Within r²SCAN, CrNi6Al (P4/mmm) is found to have a 3d orbital population per Cr atom (occupied states) of 5.1, a mean energy of the filled chromium 3d states measured from the Fermi level of -2.57 eV, a 3d orbital population per Ni atom (occupied states) of 8.9, a mean energy of the filled nickel 3d states measured from the Fermi level of -2.12 eV, a 3p orbital population per Al atom (occupied states) of 2.5 and a mean energy of the filled aluminum 3p states measured from the Fermi level of -4.38 eV.

Within r²SCAN, Ag$_2$Pd$_4$La (I4/mmm) is found to have a 4d orbital population per Ag atom (occupied states) of 9.8 and a mean energy of the filled silver 4d states measured from the Fermi level of -4.60 eV.

Within r²SCAN, Y4ZnPSe2 (P2/m) is found to have a 4p orbital population per Se atom (occupied states) of 4.6 and a mean energy of the filled selenium 4p states measured from the Fermi level of -4.45 eV.

Within r²SCAN, CuNi3Se6 (R3) is found to have a 3d orbital population per Cu atom (occupied states) of 9.6, a mean energy of the filled copper 3d states measured from the Fermi level of -3.12 eV, a 3d orbital population per Ni atom (occupied states) of 8.6, a mean energy of the filled nickel 3d states measured from the Fermi level of -2.48 eV, a 4p orbital population per Se atom (occupied states) of 4.4 and a mean energy of the filled selenium 4p states measured from the Fermi level of -3.74 eV.

Within r²SCAN, NbW2 (P-3m1) is found to have a 4d orbital population per Nb atom (occupied states) of 4.3, a mean energy of the filled niobium 4d states measured from the Fermi level of -2.30 eV, a 5d orbital population per W atom (occupied states) of 4.9 and a mean energy of the filled tungsten 5d states measured from the Fermi level of -2.48 eV.

Within r²SCAN+rVV10, La2SnBr8 (C2/m) is found to have a 5d orbital population per La atom (occupied states) of 1.6, a 4f orbital population per La atom (occupied states) of 0.2, a DOS-weighted average of E − E$_{VBM}$ over occupied La 4f states of -1.92 eV, a 5s orbital population per Sn atom (occupied states) of 2.0, a DOS-weighted average of E − E$_{VBM}$ over occupied Sn 5s states of -4.81 eV and a 5p orbital population per Sn atom (occupied states) of 1.4.

Within r²SCAN, AgGa2Al2 (R-3m) is found to have a 4d orbital population per Ag atom (occupied states) of 9.8, a mean energy of the filled silver 4d states measured from the Fermi level of -5.72 eV, a 4s orbital population per Ga atom (occupied states) of 1.2, a mean energy of the filled gallium 4s states measured from the Fermi level of -5.17 eV, a 4p orbital population per Ga atom (occupied states) of 1.8 and a mean energy of the filled gallium 4p states measured from the Fermi level of -4.66 eV.

Within r²SCAN, KAcCr2O8 (P-3m1) is found to have a 5f orbital population per Ac atom (occupied states) of 0.4, a DOS-weighted average of E − E$_{VBM}$ over occupied Ac 5f states of -1.78 eV, a 2p orbital population per O atom (occupied states) of 4.7 and a DOS-weighted average of E − E$_{VBM}$ over occupied O 2p states of -1.72 eV.

Zn$_2$AgSr$_3$Ba$_3$ (P-62m) was studied in r²SCAN, where its 5p orbital population per Ba atom (occupied states) equals 6.0, its mean energy of the filled barium 5p states measured from the Fermi level equals -14.48 eV, its 4d orbital population per Ag atom (occupied states) equals 9.9, its mean energy of the filled silver 4d states measured from the Fermi level equals -4.77 eV, its 3d orbital population per Zn atom (occupied states) equals 10 and its mean energy of the filled zinc 3d states measured from the Fermi level equals -7.18 eV.

Within r²SCAN+rVV10, SnTiSe$_3$ (Pnma) is found to have a 3d orbital population per Ti atom (occupied states) of 2.6, a DOS-weighted average of E − E$_{VBM}$ over occupied Ti 3d states of -2.92 eV, a 5s orbital population per Sn atom (occupied states) of 1.8, a DOS-weighted average of E − E$_{VBM}$ over occupied Sn 5s states of -5.85 eV, a 5p orbital population per Sn atom (occupied states) of 1.8 and a 4p orbital population per Se atom (occupied states) of 4.5.

Within r²SCAN, La2Pt3ZnSi4 (P-4m2) is found to have a 5d orbital population per La atom (occupied states) of 2.3, a mean energy of the filled lanthanum 5d states measured from the Fermi level of -2.88 eV, a 4f orbital population per La atom (occupied states) of 0.2, a mean energy of the filled lanthanum 4f states measured from the Fermi level of -2.08 eV, a 5d orbital population per Pt atom (occupied states) of 8.9 and a mean energy of the filled platinum 5d states measured from the Fermi level of -4.25 eV.

Within r²SCAN, ZnRu$_2$Ge (Fm-3m) is found to have a 4p orbital population per Ge atom (occupied states) of 2.8 and a mean energy of the filled germanium 4p states measured from the Fermi level of -4.41 eV.

Ga$_2$Mn$_2$Ge (C2/m) was studied in r²SCAN, where its 4s orbital population per Ge atom (occupied states) equals 1.4, its mean energy of the filled germanium 4s states measured from the Fermi level equals -9.34 eV, its 4p orbital population per Ge atom (occupied states) equals 2.9 and its mean energy of the filled germanium 4p states measured from the Fermi level equals -3.92 eV.

TiIn$_2$BaF$_8$ (P2/m) was studied in r²SCAN+U, where its 5p orbital population per Ba atom (occupied states) equals 5.9, its DOS-weighted average of E − E$_{VBM}$ over occupied Ba 5p states equals -11.95 eV, its 5s orbital population per In atom (occupied states) equals 1.8, its DOS-weighted average of E − E$_{VBM}$ over occupied In 5s states equals -1.80 eV, its 5p orbital population per In atom (occupied states) equals 0.5 and its DOS-weighted average of E − E$_{VBM}$ over occupied In 5p states equals -4.25 eV.

Al$_2$Ir$_2$Sr (I4/mmm) was studied in r²SCAN, where its 5d orbital population per Ir atom (occupied states) equals 8.4, its mean energy of the filled iridium 5d states measured from the Fermi level equals -2.83 eV, its 3p orbital population per Al atom (occupied states) equals 2.1 and its mean energy of the filled aluminum 3p states measured from the Fermi level equals -3.80 eV.

Within r²SCAN, In$_2$NiGd (Cmcm) is found to have a 5s orbital population per In atom (occupied states) of 1.1, a mean energy of the filled indium 5s states measured from the Fermi level of -6.07 eV, a 5p orbital population per In atom (occupied states) of 2.3 and a mean energy of the filled indium 5p states measured from the Fermi level of -2.90 eV.